Calculated properties

PtPbO3 (Cmcm, no. 63) by MACE-MPA-0+D3(BJ) (machine-learned potential) => ΔEf -0.9 eV atom⁻¹
Hf2ScAs (Cmcm, no. 63) by WC (remark: doubtful: it includes the strain energy of another functional's geometry) => ΔEf -0.7 eV atom⁻¹
Pb2FeTiO6 (Fm-3m, no. 225) by LDA (remark: doubtful: it includes the strain energy of another functional's geometry) => ΔEf -2.2 eV atom⁻¹
PbHgDy (F-43m, no. 216) by r²SCAN => ΔEf -0.3 eV atom⁻¹